Calculated properties

r²SCAN gives CaAu2Sn3 in C2/m a principal EFG component V$_{zz}$ at the Ca site of 1.75 ×10²¹ V/m², an EFG asymmetry parameter η at the Ca site of 0.15, a size of the Ca NMR quadrupolar coupling C$_Q$ of 1.73 MHz and a Ca NQR frequency ν$_{NQR}$ (highest line) of 0.370 MHz.
r²SCAN predicts that CuYGe in P6$_3$/mmc, No. 194 has a shear modulus μ of 59.8 GPa, a Young's modulus (Y) of 149 GPa, a transverse contraction ratio of 0.24, a density of 6.51 g/cm3, a bulk modulus of 92.4 GPa and a universal anisotropic index of 0.44.
r²SCAN predicts that Ti$_3$Bi$_6$TeO$_{18}$ in P1, No. 1 has an average QTAIM charge of Bi of 2.00 e, an average QTAIM charge of Ti of 2.31 e, an average QTAIM charge of Te of 3.46 e and an average QTAIM charge of O of -1.24 e.
r²SCAN gives In$_4$ZrSc$_5$ in P4/mmm, No. 123 an average interband dielectric loss factor ε″ over the 800–2500 nm band of 31.
r2SCAN+rVV10 predicts that SnLa$_3$Te$_2$ in Immm, No. 71 has an unscreened intraband plasma energy of 3.23 eV, a minimum unscreened plasma energy over polarizations of 3.09 eV, a lowest plasmon energy of 0.86 eV, a width Δ(ħω) of the transparency band above the plasmon of 0.00 eV, a total solar absorptance of an opaque surface of 63 % and a VLT (10 nm film) of 42 %.
r²SCAN gives IrLaCaGe$_2$ in C2/m, No. 12 a density of states at the Fermi level with spin-orbit coupling of 0.57 per eV per atom.
r²SCAN predicts that Ni$_5$CuTe$_8$ in F$\bar{4}$3m, No. 216 has a CIE L* of 79, a CIELAB a* of 0.00, a CIELAB yellow-blue coordinate b* of 5 and a CIELAB chroma C* of 5.
HSE predicts that NiLiAsO$_4$ in Imma, No. 74 has a largest absolute integrated magnetization in any Ni atomic sphere of 1.72 μB.
r2SCAN+rVV10 predicts that BiPtLa$_3$ in Cmcm, No. 63 has a free-carrier plasma frequency of 2.44 eV, an rms Fermi velocity ⟨v_F²⟩^(1/2) of 2.80 ×10⁵ m/s, a ρ$_0$ × λ of 24.9 ×10⁻¹⁶ Ω m², a lowest plasma frequency ω$_p$ of 2.13 eV, a maximum Drude plasma frequency of 2.91 eV and a product of bulk resistivity and mean free path (ρ$_{0λ}$) along the optimal axis of 18.2 ×10⁻¹⁶ Ω m².
r²SCAN predicts that PtRh$_3$ in Pm$\bar{3}$m, No. 221 has a total magnetic moment per atom of 0.00 μB/atom.
HSE predicts that VFrOCl$_4$ in C2, No. 5 has a calculated lowest direct bandgap of 2.53 eV and a calculated E$_g$ (with SOC) of 2.52 eV.
r²SCAN predicts that TlSmW2O8 in C2/c has a Tl 6s electron count per atom (filled states) of 1.9, a thallium 6s band centre (filled states only, valence band top at zero) of -1.99 eV, a Tl 6p electron count per atom (filled states) of 0.4, a thallium 6p band centre (filled states only, valence band top at zero) of -2.88 eV, a Sm 5d electron count per atom (filled states) of 1.1 and a samarium 5d band centre (filled states only, valence band top at zero) of -2.94 eV.
r2SCAN+rVV10 predicts that C$_{24}$H$_{28}$Nd$_2$O$_{26}$ in P$\bar{1}$, No. 2 has an effective density of states in the valence band at 300 K of 5.6e+20 cm⁻³ and an energy separation between the two highest valence bands of 0.22 eV.
r²SCAN gives BaAg7Al5 in Imm2 an ε$_1$ at 633 nm of -13 and an imaginary part of the dielectric constant at a wavelength of 633 nm of 21.
r2SCAN+rVV10 gives Fr2PaAt6 in Fm-3m a hull distance of 0.0 meV per atom, a density of 7.09 g/cm3 and a DFT+SOC formation energy of -1.135 eV atom⁻¹.
r²SCAN predicts that Zn$_2$Ru$_4$ZrGe in P4/mmm, No. 123 has a reflectivity (450 nm) of 45 %, a reflectivity (550 nm) of 42 %, a reflectivity (633 nm) of 45 % and a reflectivity (650 nm) of 46 %.
r2SCAN+rVV10 shifted to the HSE06 gap gives Rb$_4$HCl$_2$F in P2/m, No. 10 a zero-frequency electronic refractive index of 1.55, an ε$_∞$ of 2.41, a n(589 nm) of 1.57, a long-wavelength Δn of 0.008, a birefringence Δn at 589 nm of 0.009 and a V-number of 39.
r²SCAN gives GaNb2F11 in Ibam a F 2p electron count per atom (filled states) of 5.5 and a fluorine 2p band centre (filled states only, valence band top at zero) of -4.07 eV.
r²SCAN predicts that OsVTa$_6$ in I4/mmm, No. 139 has a ρλ along the worst axis of 15.3 ×10⁻¹⁶ Ω m² and a transport spin polarization of 11 %.
r2SCAN+rVV10 predicts that chromium ditelluride (CrTe$_2$) in Cmce, No. 64 has a DOS at the Fermi level of 0.44 per eV per atom.
r²SCAN predicts that PaThSi$_2$O$_8$ in I$\bar{4}$m2, No. 119 has an E$_{form}$ of -3.52 eV atom⁻¹.
r2SCAN+rVV10 predicts that SnTl$_2$Cl$_2$F$_4$ in C2/m, No. 12 has a size of the Cl NMR quadrupolar coupling C$_Q$ of 28.0 MHz, a Cl NQR frequency ν$_{NQR}$ (highest line) of 14.1 MHz, a principal EFG component V$_{zz}$ at the F site of 12.0 ×10²¹ V/m² and an EFG asymmetry parameter η at the F site of 0.13.
r²SCAN predicts that PtRhLaP in P4/nmm, No. 129 has a Pt 5d electron count per atom (filled states) of 8.9, an occupied Pt 5d band centre relative to E$_F$ of -3.31 eV, a P 3p electron count per atom (filled states) of 3.4 and an occupied P 3p band centre relative to E$_F$ of -5.31 eV.
r²SCAN predicts that LaAgAu2 in Fm-3m has a reflectivity (450 nm) of 52 %, a reflectivity (550 nm) of 58 %, a reflectivity (633 nm) of 55 % and a reflectivity (650 nm) of 58 %.
r²SCAN predicts that V6C5 in P3112 has a ρλ along the worst axis of 31.3 ×10⁻¹⁶ Ω m².
r²SCAN gives GaIn$_2$Y$_6$ in P$\bar{6}$2m, No. 189 a size of the Ga NMR quadrupolar coupling C$_Q$ of 23.3 MHz and a Ga NQR frequency ν$_{NQR}$ (highest line) of 11.6 MHz.
r²SCAN predicts that Li4Sc3US8 in R-3m has an atomic volume of 18.8 Å³ per atom.
r2SCAN+rVV10 gives La6SiP2Se3 in C2/m a DOS at the Fermi level of 0.34 per eV per atom.
r²SCAN predicts that Ce5CuSn3 in P63/mcm has a net μ$_{spin}$ (SOC) of 6.98 μB per formula unit.
r²SCAN gives K2Sn(SO4)2 in R-3m an average QTAIM charge of K of 0.89 e, an average QTAIM charge of Sn of 1.61 e, an average QTAIM charge of S of 4.05 e and an average QTAIM charge of O of -1.44 e.
r²SCAN predicts that CsPtP$_2$O$_8$ in R$\bar{3}$, No. 148 has an atomic volume of 15.2 Å³ per atom.
HSE predicts that CsRb3Zn2Pb2 in Pm has a calculated bandgap of 0.52 eV.